Calculated properties

Calculations on CaMgAu2 (space group R-3m) with PBEsol (remark: without LO-TO splitting) yield a highest-frequency Γ mode without LO–TO splitting of 259 cm-1.